Simulation summary

Task: estimate the transition-state theory on r2SCAN+rVV10 result for one Ne atom in OSG (SiCOH) with a Si-CH2-Si to Si-O-Si ratio of 1:3 (Si32C16O48H32 cell) (remark: not checked against measurements; the glass is a bond-switching model; uncertain by an order of magnitude or more; a real film may be far more permeable).
Answer: dilute-gas permeability at 25 °C (log10 of the value in mol/(m s Pa), median of 5 cells) -16.4, dilute-gas permeability at 200 °C (log10 of the value in mol/(m s Pa), median of 5 cells) -15.2 and dilute-gas permeability at 400 °C (log10 of the value in mol/(m s Pa), median of 5 cells) -14.6